First-principles data

Within r2SCAN, hexagonal WMo3N8 [P-6m2] is found to have a mean electronic relative permittivity of 14.42 and a long-wavelength refractive index (mean over directions) of 3.798.

LaTe2 [C2/m] (+1.5% uniaxial strain along [100], other dimensions held) was studied in r2SCAN (remark: doubtful), where its mean electronic relative permittivity equals 10.66 and its long-wavelength refractive index (mean over directions) equals 3.265.

Within PBEsol, orthorhombic AlGaSb2 [Pmm2] (remark: doubtful) is found to have a mean electronic relative permittivity of 14.81 and a long-wavelength refractive index (mean over directions) of 3.848.

lithium niobate-type TiMgO3 (-1% axial strain in the [11-20] direction) was studied in r2SCAN+D3(BJ)-ATM, where its mean electronic relative permittivity equals 4.691 and its long-wavelength refractive index (mean over directions) equals 2.166. In experiments on unstrained TiMgO3 (geikielite (hexagonal), R-3), the refractive index is 2.19 (mean index).

Within PBEsol, rhombohedral PbGe3O8 [R-3] (remark: doubtful) is found to have a mean electronic relative permittivity of 7.800 and a long-wavelength refractive index (mean over directions) of 2.793.

Within PBEsol, monoclinic InBi2Te4Cl [C2/m] (remark: doubtful) is found to have a mean electronic relative permittivity of 18.63 and a long-wavelength refractive index (mean over directions) of 4.317.

Within PBEsol, monoclinic Zr2Ag4Se3S3 [Cm] (remark: doubtful) is found to have a mean electronic relative permittivity of 11.24 and a long-wavelength refractive index (mean over directions) of 3.352.

Within PBEsol, orthorhombic ZnCd2MgTe4 [Pmm2] (remark: doubtful) is found to have a mean electronic relative permittivity of 7.937 and a long-wavelength refractive index (mean over directions) of 2.817.

Within r2SCAN+D4, Cs4RbCuO2Te [P4/mmm] (on the lattice of Cs4RbCuO2Se) (remark: doubtful) is found to have a mean electronic relative permittivity of 3.506 and a long-wavelength refractive index (mean over directions) of 1.872.

Within PBEsol, tetragonal BiIr2Zr2Sb [P-4m2] (remark: doubtful) is found to have a mean electronic relative permittivity of 17.71 and a long-wavelength refractive index (mean over directions) of 4.208.

Within PBEsol, monoclinic Zn2SrCl2F4 [Cm] is found to have a mean electronic relative permittivity of 2.803 and a long-wavelength refractive index (mean over directions) of 1.674.

Within PBEsol, monoclinic ZnMg3Ge4O12 [C2] is found to have a mean electronic relative permittivity of 3.640 and a long-wavelength refractive index (mean over directions) of 1.908.